Computed values

Calculations on a Ga atom (bonded to 4 O; 2.75 Å from the defect) (the higher in coupling of 2 such) at interstitial H (charge -1; as a hydroxyl; nearest metals Zn at 2.2 Å, Ga at 2.6 Å, Ga at 2.7 Å, Ga at 2.8 Å and Ga at 2.9 Å) in amorphous Ga-Zn oxide (Ga:Zn = 5:1) with r2SCAN (remark: such values missed their lab check; a learned potential made the glass; metals trap two of the electrons; includes a lasting rearrangement of the glass) yield a ⁷¹Ga C_Q of 18.3 MHz and a η_Q of 0.29.